Computed values

Q: What does HSE give for a S substitutional on P in a sheet of BiAgPCl (under +1% of biaxial strain in its plane, 25% S)?
A: The calculated largest energy gap near the Fermi level is 0.252 eV and the calculated HOMO-LUMO energy gap ΔEHL is 0.123 eV.

Q: What does HSE give for the (100) surface of ZrO2 (Pca21) (8.0 Å film) (remark: doubtful: the cells may differ in a second way, such as a distortion that only some of them made, so their differences needn't come from the stated change)?
A: The E_vac − E_CBM is 3.0 eV.
As measured, ZrO2 (phase not stated) has an electron affinity of 2.5 eV.

Q: What does MACE-MPA-0+D3(BJ) (machine-learned potential) give for a Zn substitutional on Al in ordered Ga0.5Al0.5P (P-4m2) (1 in 8)?
A: The substitution energy E_sub is 0.7 eV.

Q: What does LDA give for Cu3TaSe4 (copper tantalum selenide) (P-43m) (remark: doubtful: it includes the strain energy of another functional's geometry)?
A: The formation energy is -0.3 eV/atom.

Q: What does GGA-PBEsol give for the (10-10) surface of AgRhO2 (P63/mmc) (10.6 Å film)?
A: The average nearest-neighbor distance is 2.025 Å, the slab thickness d between the centres of the outermost atoms is 9.526 Å and the shortest interatomic contact is 1.972 Å.

Task: estimate the SCAN result for a neutral Sb-on-As antisite in BiSbAs2O10 (P-1) (28-atom cell, from the pure elements) (remark: doubtful: it includes the strain energy of another functional's geometry).
Answer: formation enthalpy 0.5 eV

Q: What does AM05 give for the (111) facet of bcc chromium metal (6.5 Å film) (remark: doubtful: it includes the strain energy of another functional's geometry)?
A: The surface energy γ is 4.1 J m-2.
In the lab, Cr (Im-3m) shows a mean surface energy of 2.3 J/m² (solid at melting point).

Task: estimate the LDA result for the (010) facet of AlGa2PAs2 (Imm2) (18.0 Å film).
Answer: calculated min. direct gap 1.211 eV

Task: estimate the LDA result for the (100) surface of Y2Sc2InN5 (C2/m) (18.8 Å film).
Answer: average nearest-neighbor distance 2.197 Å, slab thickness d between the centres of the outermost atoms 17.53 Å and shortest interatomic contact 1.988 Å

Q: What does HSE06@PBE give for a slab cut parallel to the (0001) plane of Si3N4 (silicon nitride) (about 7 Å thick, with As for the outermost N)?
A: The E_vac − E_CBM is 3.9 eV.

Task: estimate the GGA-PBEsol result for the (110) facet of ordered Mg0.5Zn0.5O (P4/mmm) (10.7 Å film).
Answer: E_vac − E_CBM 3.5 eV

Task: estimate the GGA-PBE result for neutral F at an interstitial site in rock-salt lead(II) sulfide (32-atom cell, S-rich) (remark: doubtful: it includes the strain energy of another functional's geometry).
Answer: formation enthalpy -1.6 eV

Task: estimate the LDA (VWN) result for a slab cut parallel to the (111) plane of Ga3Lu (about 10 Å thick, with Al for the outermost Ga).
Answer: calculated band gap 0.0 eV

Task: estimate the GGA-PBE result for the (100) facet of NaAuO2 (sodium aurate) (C2/m) (8.9 Å film).
Answer: average nearest-neighbor distance 2.144 Å, slab thickness d between the centres of the outermost atoms 6.772 Å and shortest interatomic contact 2.051 Å

Q: What does SevenNet-l3i5 (machine-learned potential) give for Hf5Al2C3 (R-3m)?
A: The incompressibility is 141 GPa.

Q: What does GGA-PBEsol give for ordered Ta0.5Nb0.5Cr2 (P6_3mc)?
A: The formation energy is -0.1 eV/atom.